Computed values

Q: What does HSE06 hybrid DFT give for AgCdAlTe3 (silver cadmium aluminum telluride) (Cm)?
A: The calculated least direct gap is 1.34 eV.

Task: estimate the HSE06 hybrid DFT result for GaSb (gallium antimonide).
Answer: calculated least direct gap 0.88 eV
Experimentally, GaSb (F-43m) has a band gap of 0.7 eV (ZnS type, 298 K).

Task: estimate the HSE06 hybrid DFT result for ZnBe2Se3 (Cc).
Answer: calculated least direct gap 3.82 eV, calculated band gap with spin-orbit coupling 3.39 eV, density 4.69 g/cm³ and energy above competing phases 18 meV/atom

Task: estimate the HSE06 hybrid DFT result for AlN (aluminum nitride).
Answer: calculated least direct gap 5.63 eV
Experimentally, it has a band gap of 6.2 eV (2H, 300 K).

Q: What does HSE06 hybrid DFT give for Bi2Ge3O9 (P6_3/m)?
A: The calculated least direct gap is 4.68 eV, the density is 6.00 g/cm³ and the energy above competing phases is 5 meV/atom.

Q: What does r2SCAN meta-GGA give for KScS2 (potassium scandium sulfide) (R-3m)?
A: The calculated least direct gap is 2.85 eV.

Task: estimate the HSE06 hybrid DFT result for CdPtF6 (cadmium platinum fluoride) (R-3).
Answer: calculated least direct gap 4.46 eV and calculated band gap with spin-orbit coupling 4.29 eV

Task: estimate the HSE06 hybrid DFT result for SrCuF4 (strontium copper fluoride) (I4/mcm).
Answer: calculated least direct gap 5.63 eV

Q: What does HSE06 hybrid DFT give for Ga2ZrO5 (gallium zirconium oxide) (Cmcm)?
A: The calculated least direct gap is 5.37 eV.

Q: What does HSE06 hybrid DFT give for cubic double perovskite Sr2AlSbO6?
A: The calculated least direct gap is 4.10 eV and the calculated band gap with spin-orbit coupling is 4.10 eV.

Q: What does r2SCAN+U give for CaTiMo(PO4)3 (R3c)?
A: The calculated least direct gap is 1.35 eV.

Q: What does r2SCAN+rVV10 give for AgIn3As2S2 (P-4m2)?
A: The calculated least direct gap is 0.18 eV.

Task: estimate the HSE06 hybrid DFT result for CsGaP (cesium gallium phosphide) (Immm).
Answer: calculated least direct gap 1.19 eV

Q: What does HSE06 hybrid DFT give for Cs2Ga2Sb2O7 (P-3m1)?
A: The calculated least direct gap is 4.76 eV and the calculated band gap with spin-orbit coupling is 4.66 eV.

Q: What does HSE06 hybrid DFT give for β-Ga2O3 (C2/m)?
A: The calculated least direct gap is 4.17 eV, the density is 5.91 g/cm³ and the energy above competing phases is -315 meV/atom.
In experiments on it, the smallest direct gap is 4.9 eV (β, ARPES) and the density is 5.95 g/cm³ (β).

Q: What does r2SCAN+rVV10 give for KTaWO6 (potassium tantalum tungsten oxide) (Ima2)?
A: The calculated least direct gap is 3.94 eV.

Task: estimate the r2SCAN meta-GGA result for MgInGaS4 (magnesium indium gallium sulfide) (P4_122).
Answer: calculated least direct gap 1.59 eV

Q: What does HSE06 hybrid DFT give for LiSrN (lithium strontium nitride) (P4_2/mmc)?
A: The calculated least direct gap is 1.74 eV and the calculated band gap with spin-orbit coupling is 1.14 eV.

Task: estimate the HSE06 hybrid DFT result for CaB4O6F2 (P-1).
Answer: calculated least direct gap 7.80 eV

Task: estimate the HSE06 hybrid DFT result for Na3Mg4InSi8O22F2 (P1).
Answer: calculated least direct gap 6.08 eV

Task: estimate the HSE06 hybrid DFT result for Cs3Bi2Cl6F3 (P-3m1).
Answer: calculated least direct gap 4.48 eV, calculated band gap with spin-orbit coupling 3.49 eV, density 4.20 g/cm³ and energy above competing phases 36 meV/atom

Q: What does HSE06 hybrid DFT give for AgHg2BSe4 (Pmn2_1)?
A: The calculated least direct gap is 1.02 eV and the calculated band gap with spin-orbit coupling is 0.92 eV.

Q: What does r2SCANh give for NaZnAs (sodium zinc arsenide) (P4/nmm)?
A: The calculated least direct gap is 1.44 eV, the calculated band gap with spin-orbit coupling is 1.35 eV, the density is 4.48 g/cm³ and the energy above competing phases is -97 meV/atom.

Task: estimate the r2SCAN meta-GGA result for ScAl3N4 (scandium aluminum nitride) (Cm).
Answer: calculated least direct gap 4.44 eV

Q: What does HSE06 hybrid DFT give for ZrTe4 (zirconium telluride) (I4_1/a)?
A: The calculated least direct gap is 1.32 eV and the calculated band gap with spin-orbit coupling is 1.08 eV.

Q: What does HSE06 hybrid DFT give for BaY2Se4 (barium yttrium selenide) (Pnma)?
A: The calculated least direct gap is 2.21 eV.

Task: estimate the HSE06 hybrid DFT result for Ti3Sn7O20 (titanium tin oxide) (Cmmm).
Answer: calculated least direct gap 3.75 eV, density 6.23 g/cm³ and energy above competing phases 35 meV/atom

Task: estimate the r2SCAN meta-GGA result for Li2MgVSi5O13 (P-1).
Answer: calculated least direct gap 1.70 eV

Task: estimate the HSE06 hybrid DFT result for NaTa3O8 (sodium tantalum oxide) (Ibam).
Answer: calculated least direct gap 4.44 eV and calculated band gap with spin-orbit coupling 4.26 eV

Q: What does HSE06 hybrid DFT give for Y2Si3O3N4 melilite?
A: The calculated least direct gap is 4.81 eV, the calculated band gap with spin-orbit coupling is 4.11 eV, the density is 4.32 g/cm³ and the energy above competing phases is 35 meV/atom.

Q: What does HSE06 hybrid DFT give for ZnAu2F8 (zinc gold fluoride) (P2_1/c)?
A: The calculated least direct gap is 3.99 eV.

Q: What does HSE06 hybrid DFT give for BiMn2O6 (P-31m)?
A: The calculated least direct gap is 1.65 eV.